We ran PBEsol ΔSCF on r²SCAN+rVV10 geometries on a Cl atom (no bond to the surface; accepting an H bond from O) of reacted Cl2 (split into Cl (on Ge) and Cl (with no bond to the surface)) on Ge(100)-(2×1), with one OH and one H on each dimer, and every OH on the same side of the row (coverage 0.78 per nm²) (remark: not checked against measurements; other products may be lower) and found that its Cl 2p3/2 binding energy shift relative to Cl bonded to Cl in gas-phase Cl2 is -6.01 eV.